Calculated properties

According to HISS, O vacancy with 2 added F atoms near the amorphous HfO2/amorphous SiO2 interface (2.7 Å into the a-HfO2 from interface 1) (remark: one site in one model; a metastable level in HSE06; the glass itself may hold the carrier; includes a wider rearrangement of the stack; the same calculation in HSE06 missed its lab check) has a +1/0 CTL referenced to the VBM of amorphous HfO2 of 0.27 eV.
According to r2SCAN, interstitial O near the a-HfO2/a-Al2O3 interface (4.4 Å deep in the a-HfO2 layer measured from interface 2, with bonds to 1 Hf and 2 O when charged +2, and to 3 Hf when charged -2) (remark: one site in one model; one charge is only metastable; the glass itself may hold the carrier; the same calculation in HSE06 missed its lab check) has a +1/0 CTL referenced to the VBM of amorphous HfO2 of -0.06 eV.